{"compound": "Ba2Sr2O3", "space_group": "Cmm2, orthorhombic", "method": "hybrid DFT (HSE06)", "remark": "doubtful: it includes the strain energy of another functional's geometry", "E_mix (ref. Ba4O3 and Sr4O3, both P-43m) [meV/atom]": 11.28}